WC (tungsten carbide) [P-6m2], interstitial B (B_i) diffusion, pathway passes through substitutional B on the C site, with the C atom kicked out
functional: r2SCAN
remark: not checked against measurements; a lower path may have been missed
diffusion barrier in the (001) plane without zero-point correction: 4.54 eV
ZPE-corrected diffusion barrier in the (001) plane: 4.50 eV

Ta2AlC [P63/mmc], interstitial N (N_i) diffusion
functional: r2SCAN+rVV10 on rescaled r2SCAN geometries
remark: not checked against measurements
diffusion barrier in the (001) plane without zero-point correction: 2.80 eV
activation energy for migration in the (001) plane including r2SCAN zero-point energy: 2.76 eV